DFT results

With rev-vdW-DF2, we obtain for the reaction CH2CHC(CCH)CHC* → CHCHC(CCH)CHC* + H* on Ru(10-15) (remark: this method missed its lab check) a forward activation barrier from the adsorbed reactant of 0.55 eV. Calculations on Si(CH3)2* → SiCH3* + CH3* on Mo(110) with rev-vdW-DF2 (remark: this method missed its lab check) yield a forward activation barrier from the adsorbed reactant of 0.22 eV.